- α-Al2O3 (R-3c), Ta on Al's site, in its lowest form at each charge: DFT-r2SCAN (remark: not checked against measurements) charge-state transition level (+/0) referenced to the VBM 4.75 eV, pressure coefficient of ε(+1/0) − E_V 6 meV/GPa, rate of change with pressure of E_C − E_T for the (+1/0) level 43 meV/GPa